First-principles data

Sc3O3N (P21/m) | DFT (r2SCAN) | elastic stiffness C44 110 GPa | elastic stiffness C55 62.7 GPa | elastic stiffness C66 112 GPa | elastic stiffness C15 -6.4 GPa | elastic stiffness C25 -0.4 GPa | elastic stiffness C35 0.6 GPa
Rb2Mg2BiAs (P4mm) | hybrid DFT (HSE06) | theoretical minimum direct band gap 1.23 eV | theoretical band gap with SOC 0.70 eV | theoretical direct band gap with SOC 0.76 eV
1T-PtSe2 (P-3m1) | r2SCAN+rVV10 | reflectivity (450 nm) 52 % | reflectivity (550 nm) 47 % | reflectivity (633 nm) 47 % | reflectivity (650 nm) 48 %
C12H16Br2CuN2O3 (P-1) | hybrid DFT (HSE06) | theoretical minimum direct band gap 3.50 eV